Compound	Space group	Theory	Result
barium manganese oxide (BaMnO2)	Ima2, no. 46	HSE06 hybrid DFT	computed band gap 2.74 eV
Eu2GaO4	I4/mmm	r2SCAN meta-GGA	density 8.15 g/cm³; cohesive energy 5.52 eV/atom; states at Fermi level 1.11 per eV per atom